Computed values

r2SCAN gives BaOs2P2 (I4/mmm) a mean atomic volume of 20 Å³ per atom.
r2SCAN gives BaScF5 (No. 12) a total magnetic moment per atom of 0.0 μ_B/atom.
r2SCAN predicts that ThNF (No. 166) has a theoretical density of 9.34 g/cm³, an energy above the convex hull of competing phases of -121 meV/atom and an E_coh of 7.00 eV per atom.
r2SCAN gives a neutral Al vacancy in layered α-LiAlO2 (Al-rich) an E_form of 12.6 eV.
r2SCAN gives Ge in Si(001) at −2.3% strain under Sb at Δμ = −0.33 eV a surface energy per unit area of 0.691 J/m^2, a critical Δμ for surface clearing of -1.01 eV, a distance from a phase boundary of 0.68 eV and an energy change on segregation of -0.0448 eV.
PBE predicts that AcRh (No. 221) has a mean atomic volume of 26 Å³ per atom.
HSE (33% exact exchange) defect energies in mass action predicts that GaAs, doped with 10^20.5 cm⁻³ Be, grown at 900 °C with anion share 0.7 (remark: in holes, at the solubility limit) has a doping limit in cm⁻³ (log10) of 19.91.
PBE predicts that CsPt2 (No. 227) has a theoretical density of 12.91 g/cm³, an energy above the convex hull of competing phases of 141 meV/atom, an E_coh of 3.81 eV per atom and a total density of states (TDOS) at E_F of 0.46 per eV per atom.
r2SCAN predicts that Rh3Ga3Ge4 (No. 166) has a formation energy of -0.4 eV per atom.
PBE predicts that L12 Pt3Zn(221) has a surface energy σ of 1.5 J/m^2.
r2SCAN gives Ca2OsH6 (No. 225) a theoretical density of 4.89 g/cm³, an energy above the convex hull of competing phases of -257 meV/atom and an E_coh of 3.63 eV per atom.
r2SCAN gives ScZrNi2Pb2(0001) (No. 160) a r2SCAN energy change on adsorption of CH4 without dissociation of -0.21 eV.